Crystal, Space group, Case, Theory, Result
Sn5Ge7, Cm, "Si(Ge) (site 2 of 7), Si doping level: 7.14%", DFT (r2SCAN), a-axis length 22.15 Å; b 4.259 Å; cell length c 7.021 Å; average bond length at the dopant site (4 nearest neighbors) 2.525 Å; relative variation of the volume per atom -0.563 %
Zn2CaSrSi2 (11-20) surface, P-3m1, film 10.5 angstroms in thickness, hybrid DFT (HSE06), E_vac − E_CBM 3.37 eV
Rb2Cu2TiS4, P42/mcm, "Hf substituting for Ti, 1 in 4", DFT-PBEsol, ΔE_sub 0.08 eV
SnSi3 (010) surface, Imm2, H-terminated 6.6 Å slab, hybrid DFT (HSE06), z_max − z_min of the non-H nuclei in the slab 4.211 Å; d_min (non-H atoms only) 2.342 Å
AlPtSc, Pnma, -, SevenNet-l3i5 (machine-learned potential), incompressibility 130 GPa
Ca3Sr2Ba4, C2/m, -, DFT-PBEsol, electronic density of states near the Fermi level (within about 0.2 eV) 1.441 states/eV per atom
Cu2PdSc2, P4/mbm, -, DFT (r2SCAN), a-axis length 6.909 Å; cell length c 3.462 Å
NiPt2Zr3Ge3, Imm2, -, DFT-PBEsol, E_form -0.95 eV atom⁻¹